Computed values

U3Cu3P4 (I-43d)
functional: PBE
density ρ: 9.77 g/cm^3
decomposition energy (negative if stable): 347 meV/atom
cohesive energy: 4.68 eV per atom
DOS at EF: 1.88 per eV per atom

ZrFe4Co8 (I4/mmm)
functional: r2SCAN
maximum local magnetic moment: 2.91 μB
saturation magnetization: 1.78 T
absolute spin polarisation at the Fermi level: 54 %
E(lowest non-FM order) − E(FM): 212 meV per magnetic atom

LaTiTaO6 (No. 163)
functional: PBE
density ρ: 6.21 g/cm^3
decomposition energy (negative if stable): 7 meV/atom
cohesive energy: 7.22 eV per atom

HfRu9 (Pmma)
functional: r2SCAN
B0: 292 GPa